First-principles data

| Formula | Space group | System | Method | Result |
|---|---|---|---|---|
| PtCd | R-3m | - | PW91 | density of electronic states g(E) within roughly 0.2 eV on either side of the Fermi level 0.518 states/eV per atom; average Fermi velocity 7.176 10⁵ m/s |
| CaIrO3 | Cmcm | +1.6% biaxial strain in the (001) plane, other dimensions held | DFT (PBEsol) | mean nearest-neighbor separation 2.077 angstrom; shortest O–X distance (X in the first shell) 1.975 angstrom; largest O–ligand distance in the first coordination shell 2.050 angstrom |